## Mg₄Pd₂GaAl [P6̄m2, hexagonal]
DFT-HSE06 results
electronic density of states near the Fermi level (within about 0.2 eV): 0.273 states/eV per atom

## Sc₄Pd₅Ag(110) surface [P4/mmm, tetragonal], 4.7 Å film
DFT-HSE06 results
electronic density of states near the Fermi level (within about 0.2 eV): 0.553 states/eV per atom

## TiVGe(001) surface [P4/nmm, tetragonal], 14.0 Å film
DFT-PBEsol results
electronic density of states near the Fermi level (within about 0.2 eV): 0.984 states/eV per atom
near-E_F spin polarization: 27.60 %
largest atomic spin magnetic moment: 0.510 μB

## Sc4TiIn5 [P4/mmm], (110) surface, 8.8 Å film
DFT-r2SCAN results
remark: doubtful: two programs disagree under PBEsol
electronic density of states near the Fermi level (within about 0.2 eV): 0.667 states/eV per atom
largest atomic spin magnetic moment: 1.198 μB